Q: What does Meep, on r2SCAN+rVV10 with the gap of HSE06 give for rhombohedral SbScSe3 (R3m, no. 160)?
A: The wire-grid polarisation extinction ratio for 193 nm light is 13.1 dB and the 193 nm transmittance as a wire-grid polarizer is 27 %.

Task: estimate the Meep, on r2SCAN+U with the gap of HSE06 result for triclinic copper(II) metavanadate (P-1, no. 2).
Answer: wire-grid polarisation extinction ratio for 193 nm light 38.5 dB and 193 nm transmittance as a wire-grid polarizer 25 %

Q: What does Meep, on r2SCAN+rVV10 give for V8O (P42/mnm)?
A: The wire-grid polarisation extinction ratio for 193 nm light is 11.7 dB and the 193 nm transmittance as a wire-grid polarizer is 30 %.

Q: What does Meep, on r2SCAN with the gap of HSE06 give for orthorhombic terbium manganite?
A: The wire-grid polarisation extinction ratio for 193 nm light is 23.7 dB and the 193 nm transmittance as a wire-grid polarizer is 32 %.

Q: What does Meep, on r2SCAN+rVV10 give for Hg2In5Te2 (Cmce)?
A: The wire-grid polarisation extinction ratio for 193 nm light is 3.8 dB and the 193 nm transmittance as a wire-grid polarizer is 24 %.

Task: estimate the Meep, on r2SCAN+U with the gap of HSE06 result for 3R-copper(I) gallium oxide.
Answer: wire-grid polarisation extinction ratio for 193 nm light 24.7 dB and 193 nm transmittance as a wire-grid polarizer 28 %

Q: What does Meep, on r2SCAN with the gap of HSE06 give for AlGeSe (R-3m)?
A: The wire-grid polarisation extinction ratio for 193 nm light is 21.7 dB and the 193 nm transmittance as a wire-grid polarizer is 34 %.

Task: estimate the Meep, on r2SCAN with the gap of HSE06 result for tetragonal O4VZn2 (P4122, no. 91).
Answer: wire-grid polarisation extinction ratio for 193 nm light 19.5 dB and 193 nm transmittance as a wire-grid polarizer 38 %

Q: What does Meep, on r2SCAN+rVV10 give for monoclinic Bi5S2Se5 (C2/m, no. 12)?
A: The wire-grid polarisation extinction ratio for 193 nm light is 8.6 dB and the 193 nm transmittance as a wire-grid polarizer is 23 %.

Q: What does Meep, on r2SCAN give for AgRhTe4 (P21/c)?
A: The wire-grid polarisation extinction ratio for 193 nm light is 19.1 dB and the 193 nm transmittance as a wire-grid polarizer is 28 %.

Q: What does Meep, on r2SCAN+rVV10 give for hexagonal Co3InSn2 (P6/mmm, no. 191) (gap: HSE06, wavelength: 193, period: 100, width: 30, height: 150)?
A: The wire-grid polarisation extinction ratio for 193 nm light is 18.1 dB and the 193 nm transmittance as a wire-grid polarizer is 32 %.

Task: estimate the Meep, on r2SCAN+U with the gap of HSE06 result for huntite-type gadolinium chromium borate.
Answer: wire-grid polarisation extinction ratio for 193 nm light 6.7 dB and 193 nm transmittance as a wire-grid polarizer 66 %

Q: What does Meep, on r2SCAN with the gap of HSE06 give for rhombohedral Ac6O12Os (R-3, no. 148)?
A: The wire-grid polarisation extinction ratio for 193 nm light is 7.7 dB and the 193 nm transmittance as a wire-grid polarizer is 61 %.

Task: estimate the Meep, on r2SCAN result for tetragonal InMn7N2 (P4/mmm, no. 123).
Answer: wire-grid polarisation extinction ratio for 193 nm light 17.9 dB and 193 nm transmittance as a wire-grid polarizer 28 %

Task: estimate the Meep, on r2SCAN result for orthorhombic Al4FeSm (Pmma, no. 51).
Answer: wire-grid polarisation extinction ratio for 193 nm light 15.0 dB and 193 nm transmittance as a wire-grid polarizer 31 %

Q: What does Meep, on r2SCAN+D4 give for trigonal Bi3SSe2 (P-3m1, no. 164)?
A: The wire-grid polarisation extinction ratio for 193 nm light is 5.2 dB and the 193 nm transmittance as a wire-grid polarizer is 18 %.

Task: estimate the Meep, on r2SCAN result for Heusler Fe2SiV (gap: HSE06, wavelength: 193, period: 100, width: 30, height: 150).
Answer: wire-grid polarisation extinction ratio for 193 nm light 22.3 dB and 193 nm transmittance as a wire-grid polarizer 29 %

Task: estimate the Meep, on r2SCAN with the gap of HSE06 result for GdInO3 (P63cm).
Answer: wire-grid polarisation extinction ratio for 193 nm light 13.6 dB and 193 nm transmittance as a wire-grid polarizer 47 %

Q: What does Meep, on r2SCAN+rVV10 give for orthorhombic BiCHf3 (Cmcm, no. 63)?
A: The wire-grid polarisation extinction ratio for 193 nm light is 24.1 dB and the 193 nm transmittance as a wire-grid polarizer is 30 %.

Task: estimate the an index that was given by hand result for NpTi2O6 (C2/m) (gap: HSE06, wavelength: 193, period: 100, width: 30, height: 150) (remark: with an index that was given by hand).
Answer: wire-grid polarisation extinction ratio for 193 nm light 41.4 dB, 193 nm transmittance as a wire-grid polarizer 27 %, film n at 193 nm 2.26 and extinction coefficient κ of the film at a wavelength of 193 nm 1.27

Task: estimate the Meep, on r2SCAN+rVV10 result for rock-salt LaO (Fm-3m).
Answer: wire-grid polarisation extinction ratio for 193 nm light 12.9 dB and 193 nm transmittance as a wire-grid polarizer 47 %

Task: estimate the Meep, on r2SCAN+U with the gap of HSE06 result for tetragonal CaCu2La2O6 (I4/mmm, no. 139).
Answer: wire-grid polarisation extinction ratio for 193 nm light 13.2 dB and 193 nm transmittance as a wire-grid polarizer 43 %

Task: estimate the Meep, on r2SCAN+U with the gap of HSE06 result for orthorhombic dysprosium manganite (Pnma, no. 62).
Answer: wire-grid polarisation extinction ratio for 193 nm light 19.3 dB and 193 nm transmittance as a wire-grid polarizer 34 %

Task: estimate the Meep, on r2SCAN result for orthorhombic As4Rh4Sm3 (Immm, no. 71).
Answer: wire-grid polarisation extinction ratio for 193 nm light 22.9 dB and 193 nm transmittance as a wire-grid polarizer 29 %

Q: What does Meep, on r2SCAN+rVV10 with the gap of HSE06 give for Bi2OF4 (C2/c)?
A: The wire-grid polarisation extinction ratio for 193 nm light is 13.8 dB and the 193 nm transmittance as a wire-grid polarizer is 11 %.

Task: estimate the Meep, on r2SCAN result for Tb2AlGe3 (Pnma).
Answer: wire-grid polarisation extinction ratio for 193 nm light 15.7 dB and 193 nm transmittance as a wire-grid polarizer 31 %

Q: What does Meep, on PBEsol give for A15 Nb3Sn (Pm-3n) (gap: HSE06, wavelength: 193, period: 100, width: 30, height: 150)?
A: The wire-grid polarisation extinction ratio for 193 nm light is 20.7 dB and the 193 nm transmittance as a wire-grid polarizer is 33 %.

Q: What does Meep, on r2SCAN with the gap of HSE06 give for Pb2Ti3O8 (C2/m)?
A: The wire-grid polarisation extinction ratio for 193 nm light is 35.2 dB and the 193 nm transmittance as a wire-grid polarizer is 28 %.

Q: What does Meep, on r2SCAN give for orthorhombic Cu4Ho3Sn4 (Immm, no. 71)?
A: The wire-grid polarisation extinction ratio for 193 nm light is 16.3 dB and the 193 nm transmittance as a wire-grid polarizer is 29 %.

Q: What does Meep, on r2SCAN with the gap of HSE06 give for α-strontium metagermanate?
A: The wire-grid polarisation extinction ratio for 193 nm light is 4.3 dB and the 193 nm transmittance as a wire-grid polarizer is 74 %.

Q: What does Meep, on r2SCAN give for Fe8Co2Ge (C2/m)?
A: The wire-grid polarisation extinction ratio for 193 nm light is 16.6 dB and the 193 nm transmittance as a wire-grid polarizer is 26 %.

Q: What does Meep, on r2SCAN give for FePd5 (Cmmm)?
A: The wire-grid polarisation extinction ratio for 193 nm light is 8.2 dB and the 193 nm transmittance as a wire-grid polarizer is 22 %.